Computed values

We ran HSE06 on V3Mo5N8 (P-6m2) and found that its DOS near EF (about ±0.4 eV) is 0.305 states/eV per atom.
We ran HLE17 on Zr6AgIn (Pm-3) and found that its DOS near EF (about ±0.4 eV) is 1.101 states/eV per atom.
When niobium incorporated on the cobalt sublattice (Nb_{Co}) in delafossite PdCoO2 (1 in 7) is calculated with HSE06 (remark: doubtful: the average over energy may be far from the value at the Fermi level itself, and can even change the other way), the DOS near EF (about ±0.4 eV) is 0.254 states/eV per atom.
We ran vdW-DF2 on a neutral silver antisite on the tin site (Ag_{Sn}) (site 1 of 2) in RuAgSn4 (Fmmm) (24-atom cell) and found that its DOS near EF (about ±0.4 eV) is 0.472 states/eV per atom.